First-principles data

Crystal, Case, Theory, Remark, Shortest edge of the pseudocubic cell [Å], Middle edge of the pseudocubic cell [Å], Longest edge of the pseudocubic cell [Å]
"tetragonal (P42/nmc) ZrO2 with Al on 12.5% of the cation sites and compensating vacancies on 3.12% of the O sites, with the dopants clustered on neighbouring sites", "stress-free, Zr28Al4O62 cell", DFT (LDA), not checked against measurements, 5.012, 5.014, 5.109
"vacancy-compensated Sr-doped Hf0.5Zr0.5O2 in the antipolar Pbca structure, 6.25% Sr on cation sites, 3.12% V_O on O sites", "clamped to the polar phase's (111) plane at 0% biaxial strain, in its own lowest orientation, one quasi-random Hf15Zr15Sr2O62 cell", DFT-PBEsol, not checked against measurements, 5.019, 5.111, 5.265
antipolar orthorhombic Pbca Hf0.5Zr0.5O2 with cation fractions of 6.25% silicon and 6.25% cerium, "stress-free, one quasi-random Hf14Zr14Si2Ce2O64 cell", DFT-r2SCAN, not checked against measurements, 5.047, 5.108, 5.251
tetragonal (P42/nmc) Hf0.75Zr0.25O2 with Ca on 3.12% of the cation sites and compensating vacancies on 1.56% of the O sites, "stress-free, one quasi-random Hf23Zr8CaO63 cell", DFT-PBEsol, not checked against measurements, 5.063, 5.064, 5.161
antipolar orthorhombic Pbca ZrO2 with cation fractions of 6.25% yttrium and 3.12% tungsten, "stress-free, one quasi-random Zr29Y2WO64 cell", r2SCAN+rVV10, not checked against measurements, 5.044, 5.095, 5.266